Calculated properties

compound	space group	system	method	bulk modulus [GPa]	expt.
GaYN2	No. 187	-	DFT-PBEsol	140	-
Cu2InScO4	No. 164	-	MACE-MPA-0 (machine-learned potential)	123	-
InGa3As4	No. 8	-	DFT-PBEsol	62	-
In3GaTe2Se2	No. 156	-	PBE+D3(BJ)	26	-
Cu2NiSn	No. 216	-	PET-OMat-S (machine-learned potential)	128	-
Al2NbC3	Immm	-	PET-OMAD-S (machine-learned potential)	219	-
HfNbO4	I41md	-	SevenNet-l3i5 (machine-learned potential)	213	-
In4Te5O	No. 8	-	DFT-PBEsol	19	-
CdZn2Se3	No. 186	-	PET-OMat-S (machine-learned potential)	50	-
IrRhCu6	No. 187	-	PET-OMAD-S (machine-learned potential)	191	-
SnSi5	No. 10	-	PET-OMAD-S (machine-learned potential)	76	-
TiSiO4	No. 3	-	MACE-MPA-0 (machine-learned potential)	20	-
wurtzite AlAs	P63mc	-	DFT-PBE	67	AlAs (zincblende, F-43m): bulk modulus = 77 GPa
CrMoN2	P-3m1	-	BLYP	310	-
CdHgZn2S4	No. 156	-	DFT (r2SCAN)	66	-
BaCaTi2O6	Fm-3m	on the lattice of BaSrTi2O6	DFT-PBE	155	-